DFT results

Formula; Space group; System; Theory; Remark; Result
Li4V4Os4Sn3Pb; P-43m; -; r²SCAN; -; volume 15.0 Å³/atom
LaZrN2; #166; neutral N interstitial (N_i), 28-atom cell, from the pure elements; MACE-MPA-0 (machine-learned potential); -; formation energy 2.22 eV
CuO; P42/mmc; Au substituting for Cu, 1 in 16; LDA; doubtful: it includes the strain energy of another functional's geometry; substitution energy 1.39 eV
Tl2PtCl4Br2; #139; Sb-for-Pt substitution (Sb_Pt), 1 in 4; HSE; doubtful: it includes the strain energy of another functional's geometry; substitution energy -0.39 eV